DFT results

Task: estimate the DFT (r2SCAN) result for a self-trapped electron polaron in tilasite (CaMg(AsO₄)F).
Answer: EST 0.97 eV, depth of the level below the bottom of the conduction band 3.48 eV, lattice distortion energy 2.51 eV and activation energy for hopping 0.97 eV

Q: What does DFT (r2SCAN) give for a self-trapped electron polaron in LiNbO3-type magnesium metastannate (remark: no self-trapped carrier was found)?
A: The EST is 0.00 eV.

Task: estimate the DFT (r2SCAN) result for a self-trapped hole (STH) in tetragonal ordered BeTe₀.₅Se₀.₅ in I4̄2d (remark: no self-trapped carrier was found).
Answer: EST 0.00 eV

Q: What does DFT (r2SCAN) give for a self-trapped hole (STH) in diamond-cubic germanium (remark: no self-trapped carrier was found)?
A: The EST is 0.00 eV.